1. a-InGaZnO (In:Ga:Zn = 10:1:1), O atom (bonded to 2 In and 2 Zn; to 3 In and 1 Zn without the defect; 3.34 Å from the defect) at an O vacancy (charge 0; the missing O was bonded to 4 In; nearest metals In at 1.8 Å, In at 2.0 Å, In at 2.4 Å, In at 2.7 Å and In at 3.9 Å): LAK on r2SCAN geometries (remark: such values missed their lab check; a learned potential made the glass) ¹⁷O QCC (C_Q) -2.46 MHz
2. a-InGaZnO (In:Ga:Zn = 2:1:3), O atom (bonded to 2 In, 1 Ga and 1 Zn; 3.38 Å from the defect) at an O vacancy holding one H (charge +1; as H on metal; the missing O was bonded to 1 In and 2 Zn; nearest metals Zn at 1.8 Å, In at 2.0 Å, Zn at 2.6 Å, Zn at 3.4 Å and Zn at 3.4 Å): DFT-r2SCAN (remark: such values missed their lab check; a learned potential made the glass; the sign means little, as η is near 1) ¹⁷O QCC (C_Q) -1.93 MHz, η (EFG) 0.92
3. Ga-Zn-O in the amorphous phase (Ga:Zn at. ratio 1:5), O atom (bonded to 1 Ga and 3 Zn at 1.95 to 2.02 Å), no defects, quench #3: HSE06 on r2SCAN geometries (remark: such values missed their lab check; a learned potential made the glass) ¹⁷O QCC (C_Q) -1.42 MHz
4. amorphous In-Zn oxide (In:Zn = 5:1), O atom (bonded to 3 In; to 4 In without the defect; 2.07 Å from the defect) at interstitial H (charge -1; as a hydroxyl; nearest metals In at 2.5 Å, In at 2.5 Å, In at 2.6 Å, In at 2.9 Å and In at 2.9 Å): DFT-r2SCAN (remark: such values missed their lab check; a learned potential made the glass; the structure isn't a minimum in HSE06; it may ionize in a larger cell; metals trap two of the electrons, and in HSE06 such forms are almost never as stable as charge +1; includes a lasting rearrangement of the glass) ¹⁷O QCC (C_Q) 5.65 MHz, η (EFG) 0.12
5. a-InGaZnO (In:Ga:Zn = 3:2:1), O atom (bonded to 4 In; 3.08 Å from the defect) at an O vacancy holding one H (charge -1; as H on metal; the missing O was bonded to 2 In and 1 Ga; nearest metals In at 1.9 Å, In at 2.1 Å, Ga at 2.4 Å, Ga at 3.3 Å and Ga at 3.4 Å): HSE06 on r2SCAN geometries (remark: such values missed their lab check; a learned potential made the glass; it may ionize in a larger cell; metals trap two of the electrons, and in HSE06 such forms are almost never as stable as charge +1; the sign means little, as η is near 1) ¹⁷O QCC (C_Q) 1.54 MHz
6. In-Zn-O in the amorphous phase (In:Zn at. ratio 1:1), O atom (bonded to 1 In and 2 Zn; 1.91 Å from the defect) at interstitial H (charge -1; as a hydroxyl; nearest metals Zn at 2.5 Å, Zn at 2.5 Å, In at 2.6 Å, In at 2.9 Å and In at 3.1 Å): HSE06 on r2SCAN geometries (remark: such values missed their lab check; a learned potential made the glass; it may ionize in a larger cell; metals trap two of the electrons, and in HSE06 such forms are almost never as stable as charge +1; includes a lasting rearrangement of the glass) ¹⁷O QCC (C_Q) 3.53 MHz
7. a-InGaZnO (In:Ga:Zn = 1:3:6), O atom (bonded to 1 In and 4 Zn; 3.10 Å from the defect) at interstitial H (charge +1; as a hydroxyl; nearest metals Zn at 2.4 Å, Zn at 2.4 Å, Zn at 2.5 Å, In at 2.8 Å and Ga at 2.8 Å): HSE06 on r2SCAN geometries (remark: such values missed their lab check; a learned potential made the glass; includes a lasting rearrangement of the glass) ¹⁷O QCC (C_Q) 1.53 MHz
8. In-Ga-O in the amorphous phase (In:Ga at. ratio 3:1), O atom (bonded to 3 In; to 2 In and 1 Ga without the defect; 3.06 Å from the defect) at interstitial H (charge +1; as a hydroxyl; nearest metals In at 2.4 Å, In at 2.6 Å, Ga at 2.8 Å, In at 2.8 Å and In at 3.0 Å): LAK on r2SCAN geometries (remark: such values missed their lab check; a learned potential made the glass; includes a lasting rearrangement of the glass) ¹⁷O QCC (C_Q) 4.43 MHz